one-shot HSE06 on r²SCAN+rVV10 orbitals and geometries predicts that a substrate-free HfO2 film with a thickness of 5 cation layers, cut parallel to the (111) plane of the polar Pca21 crystal (polar axis c, 1×2 cell, with 3 × (F⁻ added on the positive face and O replaced by F on the negative face) per 90 Å² cell) (remark: not checked against measurements) has an E(parent bulk) − E(monoclinic P21/c bulk) of 71.9 meV per cation and an IE shift vs. bare film (from bulk Ev, avg. of both faces) of -0.40 eV.